With r2SCAN+rVV10, we obtain for a surface Ga atom (bonded to 3 As, and to C of the adsorbate; 0.2 Å below the adsorbate-free surface's top heavy atom) beside reacted GaMe3 (split into C2H6Ga (on As) and CH3 (on Ga)) on clean (110)-oriented In<sub>0.5</sub>Ga<sub>0.5</sub>As surface (θ = 0.69 nm⁻²) (remark: the alloy is an ordered stand-in; other products may be lower) a shortest Ga–As bond of 2.46 Å, a longest Ga–As bond length of 2.57 Å and a d(Ga–C_ads) of 1.97 Å.